Calculated properties

Compound  Symmetry  System  Theory  Result
HfTa2S5Se  P3m1  -  r2SCAN+D3(BJ)+SOC  E_form -1.38 eV atom⁻¹
ordered Ge0.25Si0.75  P2/m  -1.5% biaxial strain in the (010) plane  DFT-LDA  energy relative to the unstrained structure 5.767 meV/atom; average in-plane normal stress (+ tensile, − compressive) -3.042 GPa